DFT results

DFT-LDA predicts that trigonal Ga2 Mn2 S5 [P-3m1] (remark: not the ground state; doubtful: the moment doesn't fit the electron count, so bands are partly filled on this k-mesh) has a maximum atom-resolved spin moment of 4.598 Bohr magnetons.